When LaSn$_3$NbW$_3$O$_{16}$ [P1, #1] is calculated with r²SCAN with independent particles and HSE06's gap, where absorption reaches 1 per μm (remark: by direct transitions alone, 0.11 eV above the indirect gap), the photon energy at which the absorption coefficient reaches 1 μm⁻¹ is 3.71 eV.
When Tl$_2$NiGeO$_6$ [P2$_1$/c, #14] is calculated with r²SCAN+U, without spin-orbit coupling, over all directions, the CBM effective mass is 0.20 m_0.
We ran r²SCANh on Ba2TcSi7O18 [P312] and found that its computed energy band gap is 3.75 eV.
We ran r²SCAN on orthorhombic BaGeO$_3$ and found that its electronic contribution to the dielectric constant from r2SCAN is 3.07.